rubidium strontium tin telluride Rb2SrSn2Te4 [C2/m] by r2SCAN+rVV10 → energy above hull 7 meV/atom, cohesive energy 3.32 eV/atom, density 4.91 g/cm³, formation energy with spin-orbit coupling -1.027 eV/atom